| Compound | Symmetry | Functional | Formation energy [eV/atom] |
|---|---|---|---|
| AuS2TaO7 | Cmcm | MACE-MPA-0+D3(BJ) (machine-learned potential) | -1.6 |